DFT results

HSE06 run on amorphous indium gallium oxide (In:Ga = 3:1 in atomic ratio) with interstitial hydrogen, 180-atom sample no. 7, Fermi level at the conduction band minimum, against ½H2 (remark: a learned potential made the glass; the activation energy is too high, to judge by measurements) finished: combined formation (lowest) and long-range migration energy, E_f + E_b, in the +1 charge state = -0.04 eV
HISS run on H_i in amorphous InGaZnO4 generated with a cooling rate of 270 K/ps, 168-atom sample no. 8, Fermi level at the conduction band minimum, against ½H2 (remark: a learned potential made the glass; the activation energy is too high, to judge by measurements) finished: combined formation (lowest) and long-range migration energy, E_f + E_b, in the +1 charge state = 0.36 eV
HSE06 (relaxed in HSE06) run on interstitial H in a non-crystalline In-Ga-Zn mixed oxide (In:Ga:Zn = 2:2:1 by moles of metal), 168-atom sample no. 7, Fermi level at the conduction band minimum, against ½H2 (remark: a learned potential made the glass; the activation energy is too high, to judge by measurements) finished: combined formation (lowest) and long-range migration energy, E_f + E_b, in the +1 charge state = 0.16 eV
DD-PBE0 run on interstitial H in a non-crystalline In-Ga-Zn mixed oxide (In:Ga:Zn = 5:1:3 by moles of metal), 168-atom sample no. 2, Fermi level at the conduction band minimum, against ½H2 (remark: a learned potential made the glass; the activation energy is too high, to judge by measurements) finished: combined formation (lowest) and long-range migration energy, E_f + E_b, in the +1 charge state = 0.22 eV
DD-PBE0 run on interstitial H in a non-crystalline In-Sn-Zn mixed oxide (In:Sn:Zn = 4:1:1 by moles of metal), 150-atom sample no. 4, Fermi level at the conduction band minimum, against ½H2 (remark: a learned potential made the glass; the activation energy is too high, to judge by measurements on In-Ga-Zn oxides) finished: combined formation (lowest) and long-range migration energy, E_f + E_b, in the +1 charge state = 0.10 eV
HSE06 run on interstitial H in a non-crystalline In-W-Zn mixed oxide (In:W:Zn = 3:1:2 by moles of metal), 155-atom sample no. 5, Fermi level at the conduction band minimum, against ½H2 (remark: a learned potential made the glass; the activation energy is too high, to judge by measurements on In-Ga-Zn oxides) finished: combined formation (lowest) and long-range migration energy, E_f + E_b, in the +1 charge state = 0.68 eV
r2SCAN run on amorphous indium tungsten oxide (In:W = 14:1 in atomic ratio) with interstitial hydrogen, 156-atom sample no. 6, Fermi level at the conduction band minimum, against ½H2 (remark: a learned potential made the glass; the activation energy is too high, to judge by measurements on In-Ga-Zn oxides) finished: combined formation (lowest) and long-range migration energy, E_f + E_b, in the +1 charge state = -0.21 eV
HSE06 run on amorphous indium germanium oxide (In:Ge = 5:1 in atomic ratio) with interstitial hydrogen, 155-atom sample no. 3, Fermi level at the conduction band minimum, against ½H2 (remark: a learned potential made the glass; the activation energy is too high, to judge by measurements on In-Ga-Zn oxides) finished: combined formation (lowest) and long-range migration energy, E_f + E_b, in the +1 charge state = 0.00 eV
DD-PBE0 run on amorphous gallium zinc oxide (Ga:Zn = 1:1 in atomic ratio) with interstitial hydrogen, 162-atom sample no. 5, Fermi level at the conduction band minimum, against ½H2 (remark: a learned potential made the glass; the activation energy is too high, to judge by measurements) finished: combined formation (lowest) and long-range migration energy, E_f + E_b, in the +1 charge state = 1.25 eV